DD-r2SCAN run on monoclinic HfO₂ in P2₁/c, C interstitial defect, total spin moment of 1 μB in the +1 charge state and 0 μB in the 0 charge state (remark: the host also self-traps holes; from an extrapolated curve; such barriers missed their lab check, and real ones can be far lower) finished: classical activation energy for hole capture at charge 0, from the CC diagram = 1.88 eV